Calculated properties

crystal  system  method  remark  vertical ionization energy [eV]
gaseous SbH2Ph  name: dihydrido(phenyl)antimony  CCSD(T)//ωB97X-D3(BJ)  not checked against measurements; an electronic state is unsure  9.26